Computed values

| Formula | Space group | Case | Method | Remark | Result |
|---|---|---|---|---|---|
| HfTe | P-6m2 | at 8 GPa | GGA-PBEsol | - | density of electronic states g(E) within roughly 0.2 eV on either side of the Fermi level 0.108 states/eV per atom |
| SrO4 (strontium superoxide) | C2/c | - | r²SCAN | - | mean atomic volume 12.4 Å³ per atom |
| Ba4SiGeO8 | Pmn2_1 | - | r2SCAN+D3(BJ) | - | mean atomic volume 16.2 Å³ per atom |
| SrZrCu2 | P4/mmm | - | GGA-PBEsol | - | direction-averaged resistivity scaling figure of merit (ρ0λ) 13.21 10⁻¹⁶ Ω m²; basal-plane ρλ 10.28 10⁻¹⁶ Ω m²; product of resistivity and electron mean free path along the c direction 30.73 10⁻¹⁶ Ω m²; Poisson's ratio from the Hill-averaged bulk and shear moduli 0.301; polycrystalline longitudinal elastic wave velocity vl 4.146 km/s; polycrystalline shear wave velocity 2.212 km/s |
| YPtP2 (yttrium platinum phosphide) | I-4m2 | - | r2SCAN+rVV10 | - | E_form -1.21 eV/atom |
| GdGa3O6 (gadolinium gallium oxide) | R3 | +1.2% [0001] uniaxial strain | r²SCAN | - | computed bandgap energy 3.42 eV |
| Y2AgO2 | I4/mmm | - | HSE | - | mean atomic volume 18.3 Å³ per atom |
| Ba2MnO3 (barium manganese oxide) | Immm | - | HSEsol | - | magnetization M 0.53 μ_B/atom |
| beta-mercury sulfide | - | -0.5% [001] uniaxial strain | GGA-PBEsol | - | total energy per atom referenced to zero strain 0.028 meV atom⁻¹; tension-positive uniaxial stress -0.101 GPa |
| InWN3 (indium tungsten nitride) | P2_1/m | - | GGA-PBEsol | - | mean interatomic distance between indium and its 6 nearest neighbouring atoms 2.413 Å |
| SrLaNaSSe2 | Cmcm | - | PET-OMAD-S (machine-learned potential) | - | VRH shear modulus G 17.07 GPa; Hill-averaged Young's modulus 44.70 GPa; Poisson's ratio from the Hill-averaged bulk and shear moduli 0.309; polycrystalline longitudinal elastic wave velocity vl 3.684 km/s; polycrystalline shear wave velocity 1.935 km/s; θD^el 215.6 K |
| VPt | P4/mmm | +1% biaxial strain in the (001) plane | PET-OMat-S (machine-learned potential) | - | lowest optical phonon frequency at Γ (imaginary shown as negative) 160.7 cm^-1 |
| Tl2HSCl | P4mm | - | GGA-PBEsol | - | CBM effective mass 0.25 m_0 |
| SrS2 (strontium disulfide) | I4/mcm | - | r²SCAN | - | mean atomic volume 24.0 Å³ per atom |
| CsRbPtH2 (cesium rubidium platinum hydride) | R3m | - | MACE-MPA-0+D3(BJ) (machine-learned potential) | - | E_form -0.28 eV/atom |
| Mg6Al2N (magnesium aluminum nitride) | Fm-3m | in the unit cell of Mg6In2N | r²SCAN | without LO-TO splitting | top zone-centre optical mode 443 cm^-1 |
| RbCl2F | P4/mmm | - | PET-MAD-S 1.6 (machine-learned potential) | - | VRH shear modulus G 6.29 GPa; Hill-averaged Young's modulus 17.22 GPa; c11 31.72 GPa; c12 14.57 GPa; c13 6.75 GPa; c33 90.99 GPa |
| Mg2SnO4 (magnesium orthostannate) | P-3m1 | - | GGA-PBEsol | - | E_form -2.14 eV/atom |
| SrBaTi2N4 (strontium barium titanium nitride) | P4mm | - | r²SCAN | doubtful | CBM effective mass 0.31 m_0 |
| BaTe3 (barium tritelluride) | P-42_1m | - | r²SCAN | - | computed min. direct gap 1.162 eV |
| Ba2InPO6 | Fm-3m | +2.25% biaxial strain parallel to (001), zero out-of-plane strain | PET-OMat-S (machine-learned potential) | - | total energy per atom referenced to zero strain 11.85 meV atom⁻¹; direction-averaged in-plane stress σip (positive for tension) 5.852 GPa |
| YB (yttrium boride) | Cmcm | - | GGA-PBEsol | - | mean atomic volume 17.8 Å³ per atom |
| IrGaS (iridium gallium sulfide) | Pmn2_1 | - | GGA-PBEsol | without LO-TO splitting | top zone-centre optical mode 428 cm^-1 |
| TaHfMoS6 (tantalum hafnium molybdenum sulfide) | P3m1 | - | rVV10 | - | mass density 5.920 g/cm3; average nearest-neighbor distance ⟨dNN⟩ 2.506 Å; unit cell dimension a 3.382 Å; unit cell dimension c 18.34 Å; ⟨dNN⟩ (Hf site, 6-fold coordination) 2.539 Å |